First-principles data

Calculations on a NiPd(001) slab in #59 (16.2 Å thick film) with PBE yield a work function of 4.63 eV.
Calculations on a (11-20) film of MoB2 (about 11 Å thick, with W for the outermost Mo) with rev-vdW-DF2 yield a work function of 5.47 eV.